compound; symmetry; system; theory; remark; result
WSSe; R3m, No. 160; 2D slab, 4 layers; PBE+D3(BJ); doubtful; ionization potential 5.58 eV
SrCd; Pm-3m; (110) surface, 14.0 Å film; r2SCAN; -; work function Φ 2.88 eV
HgCdTe2; R3m, No. 160; substitutional indium on the mercury site (In_Hg), 1 in 7; PBE; -; "cell length a 4.713 Å; c 23.03 Å; average bond length at the dopant site (4 nearest neighbors) 2.889 Å; relative change in mean atomic volume 0.848 %"
Sn3GeS8; P2/m; sheet, 1 layer; r²SCAN+D3(BJ); -; ionization potential 6.93 eV
Co2GeSi; P21; (001) surface, 4.5 Å film; PET-OMat-S (machine-learned potential); -; surface energy γ 1.72 J m-2
elemental sodium; Pm-3n, No. 223; (001) facet, 14.1 Å film; PBE; -; density of states N(E) averaged over approximately E_F ± 0.2 eV 0.503 states/eV per atom
Sb2Te3; Immm; (010) surface, 9.4 Å film; PBEsol; -; "average nearest-neighbor distance ⟨d_NN⟩ 2.983 Å; film thickness (nucleus to nucleus) 6.067 Å; minimum distance between any two atoms 2.929 Å"
Nb3Te4; P63/m; (0001) surface, 3.6 Å film; MACE-MPA-0 (machine-learned potential); -; surface energy γ 0.46 J m-2